Simulation summary

Task: estimate the r2SCAN meta-GGA result for calcium diazenide (space group C2/c).
Answer: Vzz(Ca) 2.15 ×10²¹ V/m², Ca-site field-gradient asymmetry parameter 0.33, magnitude of the Ca quadrupole coupling constant 2.12 MHz, Ca NQR frequency ν_NQR (highest line) 0.449 MHz, Vzz(N) 0.89 ×10²¹ V/m² and N-site field-gradient asymmetry parameter 0.26

Task: estimate the r2SCAN meta-GGA result for SrYAgS3 (space group C2/m).
Answer: Vzz(Y) 0.94 ×10²¹ V/m² and Y-site field-gradient asymmetry parameter 0.99